Computed values

Task: estimate the DFT-LDA result for InAl2GaAs2Sb2 in Pm, no. 6.
Answer: formation energy -0.21 eV/atom

Task: estimate the WC result for Hg4SSe2Te in I-42m, no. 121 (remark: doubtful: it includes the strain energy of another functional's geometry).
Answer: formation energy -0.19 eV/atom

Task: estimate the HSE06 hybrid DFT result for MgCu2Sn2 in C2/m, no. 12.
Answer: formation energy -0.04 eV/atom

Task: estimate the r2SCAN meta-GGA result for AgIn3P2Se2 in P-4m2, no. 115.
Answer: formation energy -0.45 eV/atom

Q: What does SevenNet-l3i5 (machine-learned potential) give for KAg2YCl6 in R-3, no. 148?
A: The formation energy is -1.55 eV/atom.

Q: What does AM05 give for Ba2HfS2Te2 in I4/mmm (remark: doubtful: it includes the strain energy of another functional's geometry)?
A: The formation energy is -1.82 eV/atom.

Task: estimate the r2SCAN meta-GGA result for Ca2AlGaO5 in Cm, no. 8.
Answer: formation energy -2.95 eV/atom

Task: estimate the HSE06 hybrid DFT result for Cs2Sn2Br2Cl3I in Amm2, no. 38.
Answer: formation energy -1.39 eV/atom

Q: What does PET-MAD-S 1.6 (machine-learned potential) give for Cd2Mg2STeSe2 in Amm2, no. 38?
A: The formation energy is -1.05 eV/atom.

Task: estimate the GGA-PBEsol result for RuPt2Ag in P4/mmm.
Answer: formation energy 0.02 eV/atom

Task: estimate the HSE06+D3(BJ) result for Sn3PtS4Se2Te2 in P1, no. 1.
Answer: formation energy -0.45 eV/atom

Task: estimate the r2SCAN meta-GGA result for MgHfIr2 in Fm-3m, no. 225.
Answer: formation energy -0.90 eV/atom